First-principles data

transition-state theory on r²SCAN+rVV10 predicts that the reaction O-H* + Ru(EtCp)2 → O-Ru(EtCp)* + EtCpH (Ru(EtCp)2 = bis(ethylcyclopentadienyl)ruthenium) at a full inhibitor layer of trimethoxy(propyl)silane (bound by Si(nPr)(OMe)3 + H* → SiC5H13O2* + CH4O; 2.3 per nm²) on m-ZrO2(-111) hydroxylated with 4.5 bridging OH nm⁻² (1.33 nm² periodic slab, gas held at 10 Pa) (remark: not checked against measurements; from a constrained structure, not a true saddle; with estimated vibrations) has an Arrhenius activation energy for reaction from the adsorbed state (250 °C) of 4.59 eV, a log10(A / s⁻¹) for the reaction from the adsorbed state at 250 °C of 12.5, a log10 k_fwd (k_fwd in s⁻¹, adsorbed reactant) at 250 °C of -31.7 and a log10 of the reactive uptake coefficient at 250 °C of -44.4. transition-state theory on rev-vdW-DF2//r²SCAN+rVV10 predicts that the reaction MoOCl4 → MoOCl3* + Cl* at a full inhibitor layer of aniline (bound by aniline → C6H6N* + ½ H2; 2.0 per nm²) on bare W(110) (1.48 nm² cell, gas at 10 Pa) (remark: not checked against measurements; with estimated vibrations) has an Arrhenius activation energy for reaction from the adsorbed state (400 °C) of 0.63 eV, a log10 k_fwd (k_fwd in s⁻¹, adsorbed reactant) at 400 °C of 8.5, a log10(k_rev/s⁻¹) at 400 °C of 10.5 and a log10 of the forward rate per site in s⁻¹ at 400 °C, ignoring the reverse reaction of 4.1. transition-state theory on ωB97M-V//r²SCAN+rVV10 predicts that the reaction O-H* + Mo(MeCp)(CO)2(NO) → O-Mo(CO)2(NO)* + MeCpH (Mo(MeCp)(CO)2(NO) = dicarbonyl(methylcyclopentadienyl)(nitrosyl)molybdenum) at a full inhibitor layer of acetylacetone (enol) (bound by Hacac + OH* → C5H7O2* + H2O; 3.6 per nm²), less one molecule per cell, on a-Al2O3 with a surface OH coverage of 7.2 per nm² (1.11 nm² periodic slab, gas held at 10 Pa) (remark: not checked against measurements; one patch of a glass that a learned potential made; the slab has a lower form; with estimated vibrations) has an Arrhenius activation energy for reaction from the adsorbed state (250 °C) of 1.97 eV, a log10 k_fwd (k_fwd in s⁻¹, adsorbed reactant) at 250 °C of -7.2, a log10(k_rev/s⁻¹) at 250 °C of 7.6 and a log10 of the reactive uptake coefficient at 250 °C of -19.1. transition-state theory on optB88-vdW//r²SCAN+rVV10 predicts that the reaction [C4H10O3P]* + MoCl5 → Cl* + [C4H10O3P]MoCl4* at a full inhibitor layer of butylphosphonic acid (bound by BuPO3H2 → PC4H10O3* + ½ H2; 5.7 per nm²), less one molecule per cell, on clean ruthenium (0001) surface (1.57 nm² periodic slab, gas held at 10 Pa) (remark: not checked against measurements; each molecule is taken to wait as the bound ion; from a constrained structure, not a true saddle; includes a rearrangement of the surface; the adsorbed precursor is ionized, so this holds only at about one per cell; the reference layer relaxed to a lower form; the top may be a constrained point on the way into the layer; with estimated vibrations) has an Arrhenius activation energy for reaction from the adsorbed state (400 °C) of 1.17 eV and a log10 k_fwd (k_fwd in s⁻¹, adsorbed reactant) at 400 °C of 3.4. transition-state theory on HSE06-D3(BJ)//r²SCAN+rVV10 predicts that the reaction C2H3O2* + NH3 → AcOH + NH2* at a full inhibitor layer of acetic acid (bound by AcOH + OH* → C2H3O2* + H2O; 3.4 per nm²) on a-SiO2 with a surface OH coverage of 4.1 per nm² (1.45 nm² periodic slab, gas held at 10 Pa) (remark: r2SCAN+rVV10 missed its lab check on layers' densities and losses; a higher saddle may lie on the way; one patch of a glass that a learned potential made; the slab has a lower form) has an Arrhenius activation energy for reaction from the adsorbed state (250 °C) of 0.75 eV, a log10 k_fwd (k_fwd in s⁻¹, adsorbed reactant) at 250 °C of 3.8, a log10(k_rev/s⁻¹) at 250 °C of 7.5 and a log10 of the reactive uptake coefficient at 250 °C of -8.0. transition-state theory on optB88-vdW//r²SCAN+rVV10 gives the reaction [C2H4O]H* + MoCl5 → [C2H4O]MoCl4* + HCl at a full inhibitor layer of ethanol (bound by EtOH → C2H5O* + ½ H2; 4.2 per nm²) on clean platinum (111) surface (1.67 nm² periodic slab, gas held at 10 Pa) (remark: not checked against measurements; the reference layer relaxed to a lower form; with estimated vibrations) an Arrhenius activation energy for reaction from the adsorbed state (400 °C) of 0.97 eV, a log10 k_fwd (k_fwd in s⁻¹, adsorbed reactant) at 400 °C of 5.9 and a log10 of the reactive uptake coefficient at 400 °C of -5.9. transition-state theory on rev-vdW-DF2//r²SCAN+rVV10 gives the reaction F* + BuSH → SBu* + HF (BuSH = butanethiol) on amorphous Si3N4 functionalized with fluorine at 4.3 atoms/nm² and NH at 4.3 groups/nm² (1.16 nm² periodic slab, gas held at 10 Pa) (remark: this method missed its lab check on sticking probabilities; its edge-sharing tetrahedra may be unusually reactive; one patch of a glass that a learned potential made; the slab has a lower form) an Arrhenius activation energy for reaction from the adsorbed state (250 °C) of 1.67 eV, a log10 k_fwd (k_fwd in s⁻¹, adsorbed reactant) at 250 °C of -4.8, a log10(k_rev/s⁻¹) at 250 °C of 5.0 and a log10 of the reactive uptake coefficient at 250 °C of -16.5. transition-state theory on r²SCAN+rVV10 gives the reaction Si-H* + Si2H6 → Si-SiH3* + SiH4 on Si(100)-(2×1) with H-Si-Si-H surface dimers (one H per dimer atom) (1.18 nm² periodic slab, gas held at 10 Pa) (remark: this method missed its lab check on sticking probabilities) an Arrhenius activation energy for reaction from the adsorbed state (250 °C) of 2.12 eV, a log10(A / s⁻¹) for the reaction from the adsorbed state at 250 °C of 12.4, a log10 k_fwd (k_fwd in s⁻¹, adsorbed reactant) at 250 °C of -8.0, a log10(k_rev/s⁻¹) at 250 °C of -10.1 and a log10 of the reactive uptake coefficient at 250 °C of -21.3. transition-state theory on rev-vdW-DF2//r²SCAN+rVV10 predicts that the reaction Ru(EtCp)2 → C14H17Ru* + H* (by C-H scission; Ru(EtCp)2 = bis(ethylcyclopentadienyl)ruthenium) at a full inhibitor layer of HCOOH (bound by HCOOH → CHO2* + ½ H2; 6.7 per nm²) on clean copper (111) surface (1.48 nm² periodic slab, gas held at 10 Pa) (remark: not checked against measurements; an unconfirmed saddle; the inhibitors move aside, over an unknown barrier; with estimated vibrations) has an Arrhenius activation energy for reaction from the adsorbed state (250 °C) of 2.48 eV, a log10 k_fwd (k_fwd in s⁻¹, adsorbed reactant) at 250 °C of -10.0, a log10(k_rev/s⁻¹) at 250 °C of 5.1 and a log10 of the reactive uptake coefficient at 250 °C of -21.2. transition-state theory on r²SCAN+rVV10 gives the reaction Mo(PhEt)2 → C16H19Mo* + H* (by C-H scission; Mo(PhEt)2 = bis(ethylbenzene)molybdenum) at a full inhibitor layer of 3-hexyne (bound by hexyne → C6H9* + ½ H2; 3.3 per nm²) on clean molybdenum (110) surface (1.54 nm² periodic slab, gas held at 10 Pa) (remark: not checked against measurements; with estimated vibrations) an Arrhenius activation energy for reaction from the adsorbed state (250 °C) of 1.81 eV, a log10(A / s⁻¹) for the reaction from the adsorbed state at 250 °C of 12.5, a log10 k_fwd (k_fwd in s⁻¹, adsorbed reactant) at 250 °C of -4.9 and a log10(k_rev/s⁻¹) at 250 °C of 4.7. transition-state theory on ωB97M-V//r²SCAN+rVV10 gives the reaction benzotriazole → C6H4N3* + H* (by N-H scission) on amorphous HfO2 with 6.7 OH per nm² (1.19 nm² cell, gas at 10 Pa) (remark: r2SCAN+rVV10 missed its lab check on sticking probabilities; one patch of a glass that a learned potential made) an Arrhenius activation energy for reaction from the adsorbed state (250 °C) of 0.09 eV, a log10 k_fwd (k_fwd in s⁻¹, adsorbed reactant) at 250 °C of 11.9, a log10(k_rev/s⁻¹) at 250 °C of 12.9 and a log10 of the forward rate per site in s⁻¹ at 250 °C, ignoring the reverse reaction of 4.3. transition-state theory on rev-vdW-DF2//r²SCAN+rVV10 predicts that the reaction butanal → C4H7O* + H* (by C-H scission) on bare Co(0001) (0.84 nm² cell, gas at 10 Pa) (remark: this method missed its lab check on sticking probabilities) has an Arrhenius activation energy for reaction from the adsorbed state (250 °C) of 0.03 eV, a log10 k_fwd (k_fwd in s⁻¹, adsorbed reactant) at 250 °C of 12.7, a log10(k_rev/s⁻¹) at 250 °C of 8.3 and a log10 of the reactive uptake coefficient at 250 °C of 0.0.